Simulation summary

RPBE on rescaled r2SCAN geometries predicts that cleavage along a (0001) plane doped with Ga at Ru sites in Ru (P63/mmc) (3.95 Ga per nm² or 1 per 4 primitive cells of the plane, neutral cell, cut between atomic planes 2.13 Å apart) (remark: the same calculation in r2SCAN missed its lab check; may be of another magnetic state) has a relaxed ΔW_sep per Ga atom (bulk-to-surface E_seg, negative if embrittling) of -1.28 eV and a change in relaxed work of separation ΔW_sep/W_sep,0 relative to the pure crystal of -16.3 %.

RPBE//rev-vdW-DF2 predicts that TiBr adsorbed on Si/Ti-terminated C54-TiSi2(131) (axes a < b < c) (remark: the same calculation in rev-vdW-DF2 missed its lab check) has a formation energy E_f with respect to solid titanium and gaseous HBr and H2 of -2.08 eV.

DD-RSH-CAM predicts that interstitial Au in monoclinic As2Se3 (P21/c) (remark: a lower state may be missing; a charge may not be stable; this method missed its lab check) has a maximum stable charge state of 3 e.

LAK on r2SCAN geometries gives an O atom (bonded to 2 In and 1 Ga; 1.83 Å from the defect) at interstitial H (charge -1; as a hydroxyl; nearest metals In at 2.4 Å, Zn at 2.4 Å, In at 2.5 Å, Ga at 2.6 Å and In at 3.1 Å) in amorphous In-Ga-Zn-O (In:Ga:Zn = 3:2:1) (remark: such values missed their lab check; a learned potential made the glass; metals trap two of the electrons, and in HSE06 such forms are almost never as stable as charge +1) an oxygen-17 quadrupolar coupling C_Q of 4.71 MHz.